Computed values

PBE0-D3(BJ)//ωB97X-D3(BJ) predicts that the gas-phase dissociative electron attachment e⁻ + Cu(NH2)(acac) → Cu(NH2)⁻ + acac (acac: acetylacetonato) (remark: not checked against measurements) has a thermodynamic threshold energy at 0 K of 2.58 eV.

hybrid DFT (HSE06) gives (Fe_Ga + H) near the a-SiO$_2$/a-InGaZnO$_4$ interface (model 2) (within non-crystalline InGaZnO$_4$, 4.1 Å from interface no. 1) (remark: one site in one model; an unsure charge correction; not checked against measurements) a binding energy of H relative to a free H atom (positive if bound), Fermi level at the VBM of amorphous InGaZnO$_4$ of 5.69 eV.

CCSD(T)//ωB97X-D3(BJ) predicts that the gas-phase dissociative ionization e⁻ + AlBr3(OMe2) → AlBr2(OMe2)⁺ + Br + 2 e⁻ (remark: not checked against measurements) has a thermodynamic threshold energy at 0 K of 10.35 eV.

rev-vdW-DF2//r2SCAN+rVV10 gives HfCl4 adsorbed on a full inhibitor layer of aniline (bound by aniline + OH* → C6H6N* + H2O; 3.9 per nm²) on amorphous Ta2O5 with 4.7 OH per nm² (1.27 nm² cell) (remark: not checked against measurements; one patch of a glass that a learned potential made; the slab has a lower form) a molecular ΔE$_{ads}$ (negative for binding) of -0.51 eV.

r2SCAN+rVV10 gives wurtzite Al0.67Sc0.33N with La on 8.33% of the cation sites ((0001) film at -1% biaxial strain, one quasi-random Al28Sc16La4N48 cell) a density of 3.856 g/cm³, an effective polar-mode frequency perpendicular to the c-axis of 544 cm^-1 and an effective polar optical phonon frequency parallel to the c axis of 451 cm^-1.

hybrid DFT (HSE06) predicts that vanadium on Mo's site beside a vacancy of Te in free-standing monolayer 2H-MoTe2 (remark: a charge is only barely stable) has a q$_{max}$ (stable charge states) of 1 e and a lowest thermodynamically stable charge state of -2 e.

LC-ωPBE-D3(BJ)/SMD//B3LYP-D4 gives the aqueous cleavage of the Si-O bond of SiF3-OSi(CH3)3 (a cluster model of a silylated oxide or low-k film) by H3PO4 (associative attack at 1 molar etchant, with 3 more water molecules included explicitly) (remark: this method missed its lab check) a largest free energy barrier at 25 °C measured from the reactants or any preceding minimum of 52.8 kJ/mol and a log10 of the per-bond transition state theory rate in s⁻¹ at 25 °C in 1 M etchant of 3.5.

r2SCAN+rVV10 predicts that V_O near the a-HfO$_2$/a-SiO$_2$ interface (2.7 Å into the amorphous HfO2 from interface 1, total charge 0, reaction: the O vacancy + H2 → 2 H on its cations) (remark: one path at one site in one model; not checked against measurements) has an initial-state energy relative to the isolated neutral site and gas-phase H$_2$ of 1.17 eV, a TS energy referenced to the separated reactants, neutral site and gas-phase H$_2$ of 1.30 eV and a ΔE$_{FS}$ vs. neutral site + H$_2$(g) of -1.32 eV.

DD-PBE0 on HSE06 geometries gives the divacancy in diamond (carbon) (charge +1, spin 1/2, about Cs symmetry, nucleus: C with 3 C at 1.49 to 1.51 Å, 3.1 Å from the atom with the most spin) (remark: may be spin-contaminated) a carbon-13 contact hyperfine coupling of -54.6 MHz, a dipolar ¹³C hyperfine coupling constant T (A∥ = a$_{iso}$ + 2T) of -21.1 MHz and a N↑ − N↓ in the atom's Voronoi cell of -0.207 electrons.

r2SCAN+rVV10 gives Si-doped wurtzite Al$_{0.75}$Sc$_{0.25}$N with Si on 12.5% of cation sites and charge-compensating vacancies on 4.17% of cation sites (zero stress, one Al$_{28}$Sc$_{12}$Si$_6$N$_{48}$ special quasirandom structure (SQS)) an effective coordination number (ECN) of Al of 3.9, an average length of bonds to Al of 1.893 Å, an effective coordination number (ECN) of Si of 3.9, an average length of bonds to Si of 1.764 Å, an effective coordination number (ECN) of Sc of 4.1 and an average length of bonds to Sc of 2.087 Å.

PBE0-D3(BJ)/SMD//B3LYP-D4 gives the Hf–O bond-breaking reaction between HF$_2$⁻ and HfF$_3$-OSi(OH)$_3$ (hafnium silicate in the cluster approximation) under aqueous conditions (3 extra explicit H2O, [etchant] = 1 M, incoming ligand coordinates to the metal first) (remark: this method missed its lab check; the metal has fewer neighbors than in many solids, so may react far more easily than its film; the metal may hold too few waters; ωB97M-V's barriers on metals are below measured ones; forms with a further bridge, which can be much lower, were left out) a largest free energy barrier at 25 °C measured from the reactants or any preceding minimum of 49.1 kJ/mol and a log10 of the per-bond transition state theory rate in s⁻¹ at 25 °C in 1 M etchant of 4.2.

harmonic transition-state theory on RPBE//rev-vdW-DF2 gives scission of surface-bound Al(CH$_3$)$_3$I into surface-bound Al(CH$_3$)$_2$I and CH$_3$ on the Al/Sc termination of Al$_3$Sc(111) (remark: no saddle, as the path falls straight to the products) a log10 of the reverse rate coefficient in s⁻¹ per surface site at 300 °C, for unit coverages of the reacting species of 6.5.

optB88-vdW//rev-vdW-DF2 predicts that CH$_3$C(CH)CH$_2$ on Al-terminated Al$_3$Ta(110) (remark: the same calculation in rev-vdW-DF2 missed its lab check) has a formation energy relative to CH$_4$(g) and H$_2$(g) of 3.67 eV.

DFT (r2SCAN) gives the bound Br–vacancy pair, with the vacancy on the Ni site, in nickel monoaluminide (NiAl) [No. 221] (Br neighbouring 8 Al and 6 Ni, vacancy creation included, Br from HBr precursor giving off H$_2$, Ni removed to its elemental phase) (remark: not checked against measurements) a solution energy E$_{sol}$ excluding zero-point energy of 5.58 eV and an E$_{sol}$ (with ZPE) of 5.57 eV.

DFT (r2SCAN) gives a C dopant on an O site in wurtzite zinc oxide [No. 186] (charge 0, Cs symmetry, atom: the defect's C, with 4 Zn as neighbours) an ω$_E$ (stiffest axis, all other atoms clamped) of 567 cm^-1, a ν̃_E (intermediate-stiffness axis, all other atoms fixed) of 439 cm^-1 and an Einstein-oscillator wavenumber ν̃_E for one atom vibrating along its axis of smallest force constant in an otherwise rigid lattice of 433 cm^-1.

rev-vdW-DF2 predicts that Zn substitutional at the Sn site of freestanding single-layer 1T-SnS$_2$ (remark: the same atoms are lower as another defect; one charge is never the lowest in HSE06 (negative U); an unsure charge correction; its spin or shape changed in this method; such values missed their lab check) has an E(+/2+) - E$_{VBM}$ of 0.15 eV, an E$_{CBM}$ - E(+/2+) of 1.33 eV and a position of the +2/+1 defect transition level relative to E$_{vac}$ of -6.79 eV.

DFT (r2SCAN) gives a Ge dopant on an Al site paired with a native N interstitial in 2H-aluminum nitride (defect charge of -2) a net Bader charge of one nitrogen atom located 5.0 Å from the centre of the defect of -2.41 e.

LAK on r2SCAN geometries gives a hydroxyl's H at interstitial H (charge -1; with two electrons trapped on metals) in amorphous In-Ga-Zn oxide (In:Ga:Zn = 10:1:1) (remark: such values missed their lab check, which had only other elements; a learned potential made the glass; most sites may ionize in a larger cell; some sites aren't minima in HSE06; most sites include a lasting rearrangement of the glass; most sites are probably less stable than at charge +1) a site-averaged ²H NMR quadrupolar coupling magnitude C_Q (17 sites) of 0.246 MHz, a ²H nuclear quadrupole coupling constant C_Q (absolute value, minimum over 17 sites) of 0.169 MHz, a largest absolute ²H quadrupole coupling constant C_Q among 17 sites of 0.291 MHz, a SD (1σ) of abs(C_Q) for ²H over 17 sites of 0.035 MHz, a size of the quadrupole coupling C_Q of ²H (mean over the 4 sites where its O is bonded to 2 In) of 0.214 MHz and an avg. absolute ²H QCC (C_Q, 3 sites, attached O bonded to 2 In + 1 Zn) of 0.252 MHz.

r2SCAN+rVV10 predicts that the reaction Mo(CO)5* + H2 → Mo(CO)4(H2)* + CO on amorphous Si3N4 with 4.3 NH2 and 4.3 NH per nm², carrying the product of Mo(CO)6 → Mo(CO)5* + CO (1.16 nm² cell) (remark: not checked against measurements; its edge-sharing tetrahedra may be unusually reactive; one patch of a glass that a learned potential made; the slab has a lower form) has a reaction energy from the separated reactants to the adsorbed products of 0.86 eV, an E(separated products) − E(separated reactants) of 1.09 eV and a ΔE$_{des}$ (gaseous product) of 0.23 eV.

r2SCAN+rVV10 on rescaled rev-vdW-DF2 geometries predicts that C in place of one Ir atom in the top plane of the Ir(111) surface (C relaxes off the site) (remark: the same calculation in rev-vdW-DF2 missed its lab check on pure metals; metastable, as the impurity lies lower away from the site) has a ΔE$_f$(C_Ir) vs. CH$_4$(g) − 2 H$_2$(g) and solid Ir of 4.08 eV and a segregation energy E$_{seg}$ with respect to the same type of site at a depth of 4.4 Å (negative if this site is favoured) of -0.74 eV.

DFT (r2SCAN) gives an In atom (with a share of the trapped electrons; neighbours O at 2.10, 2.12 and 2.15 Å; nearest metal Zn at 2.91 Å; 3.0 Å from the defect) at interstitial H (charge -1; as a hydroxyl; nearest metals In at 2.5 Å, In at 2.6 Å, Zn at 2.6 Å, Zn at 2.7 Å and In at 2.9 Å) in amorphous multicomponent oxide with In, Ga and Zn cations in a mole ratio of 5:1:6 (remark: a learned potential made the glass; it may ionize in a larger cell; metals trap two of the electrons, and in HSE06 such forms are almost never as stable as charge +1; includes a lasting rearrangement of the glass) a s-electron gain inside the atomic sphere vs. the same atom with no defect of 0.12.

RPBE ΔSCF on r2SCAN+rVV10 geometries predicts that a surface Ti atom (bonded to 3 O, and to 2 O of the adsorbate; 0.8 Å above the adsorbate-free surface's top heavy atom) beside reacted O3 (split into O (on Ti) and O2 (on Ti)) on TiN(111), with a full layer of O in the places of the next N, and H on one O in three (coverage 1.08 per nm²) (remark: its lab check passed, but had no case like this; an idealized termination; its calibration, in a metal, may not carry over; other products may be lower) has a binding energy of the Ti 2p3/2 photoemission line (zero at the Fermi level, calibrated using one measured line) of 455.95 eV.

r2SCAN+rVV10 gives HCl adsorbed on the clean α-Al$_2$O$_3$(0001) surface (coverage 0.73 per nm², reacted: split into Cl (on Al) and H (on O), 1 Cl-H bond opened) a Bader charge of the adsorbate, summed over its original atoms of -0.23 e and a VL shift upon adsorption of 0.66 eV.

rev-vdW-DF2 predicts that WCl$_4$ on Si-terminated tetragonal WSi$_2$(112) with 14.5 preadsorbed Si atoms/nm² (surface cell area 1.24 nm²) (remark: the surface itself rearranges; an adsorbed state may be short-lived; the search may have missed a lower arrangement of the layer) has a nearest surface Si distance from adsorbate W of 2.46 Å, a nearest surface Si distance from adsorbate Cl of 2.25 Å and a longest W-Cl bond length in the adsorbate of 2.52 Å.

a collision-limit estimate on r2SCAN-D4//PBE0-D3(BJ) predicts that the gas-phase reaction LaCl2(OEt) → LaCl2 + OEt (remark: not checked against measurements) has an upper-bound log10 k(p→∞) at 200 °C, with k in s⁻¹ of -32.8, an upper-bound log10 k(p→∞) at 300 °C, with k in s⁻¹ of -23.7 and an upper-bound log10 k(p→∞) at 400 °C, with k in s⁻¹ of -17.3.

CCSD(T)//ωB97X-D3(BJ) predicts that the gas-phase dissociative ionization e⁻ + Al(NEt2) → Al⁺ + NEt2 + 2 e⁻ (remark: not checked against measurements) has a thermodynamic threshold energy at 0 K of 9.70 eV.

DFT (r2SCAN) gives the 180-degree domain wall lying in (010) in ferroelectric Pca21 HfO$_2$ (Pbca-type wall configuration (polar layers in register, tetragonal pattern reversed) at a biaxial strain of -3% across the polar axis) (remark: not checked against measurements; a lower form on the path isn't counted) an areal energy density of the domain wall of -91.5 mJ/m² and a domain-wall migration barrier for a one-step move of the whole wall, oxygen crossing the cation plane of 195.0 mJ/m².

PBE0-D3(BJ) gives the gas-phase reaction Pd(dmap)2 → Pd(dmap) + dmap (dmap: 1-dimethylamino-2-propoxo) (remark: not checked against measurements) an enthalpy of bond dissociation at 298 K of 379.1 kJ/mol and a reaction entropy at 298 K and 1 bar of 251 J/(mol K).

binary-encounter-Bethe (BEB) theory on Hartree-Fock orbitals with an ωB97M-V threshold predicts that gaseous SCl3 (name: sulfur trichloride) (remark: not checked against measurements) has an electron-impact total ionization cross section (TICS) at 70 eV of 12.3 Å², an electron-impact total ionization cross section (TICS) at 100 eV of 11.8 Å², an electron-impact total ionization cross section (TICS) at 200 eV of 9.16 Å², an electron-impact total ionization cross section (TICS) at 500 eV of 5.24 Å² and an electron-impact total ionization cross section (TICS) at 1000 eV of 3.14 Å².

r2SCAN+rVV10 on rescaled rev-vdW-DF2 geometries gives C in place of one N atom 0.8 Å below the N-terminated ε-TaN(10-11) surface (remark: the same calculation in rev-vdW-DF2 missed its lab check on pure metals; reference state: run without spin, though it may be magnetic) a segregation energy E$_{seg}$ with respect to the same type of site at a depth of 4.8 Å (negative if this site is favoured) of 0.31 eV.

a collision-limit estimate on r2SCAN-D4//PBE0-D3(BJ) gives the gas-phase reaction MoCl5(NCMe) → MoCl5 + MeCN (NCMe: acetonitrile) (remark: not checked against measurements) an upper-bound log10 k(p→∞) at 200 °C, with k in s⁻¹ of 10.8, an upper-bound log10 k(p→∞) at 300 °C, with k in s⁻¹ of 12.0 and an upper-bound log10 k(p→∞) at 400 °C, with k in s⁻¹ of 12.9.

PBE0-D3(BJ) on r2SCAN+rVV10 geometries gives the reaction Si-H + H2O → Si-OH + H2 of one molecule with one Si-H bond in Si$_{40}$C$_{44}$H$_{60}$ model of a-SiC:H at 42 at% H (one typical 1.48 Å bond, first coordination shell of the target Si: 1 × H at 1.48 Å and 3 × C at 1.85, 1.87, 1.89 Å, leaving H 1-fold coordinated by Si) (remark: the same calculation in r2SCAN+rVV10 missed its lab check on reaction energies; the glass is a bond-switching model) a ΔE$_r$ (free gas + empty glass → reacted glass + free gaseous byproduct, < 0 if favorable) of -0.72 eV.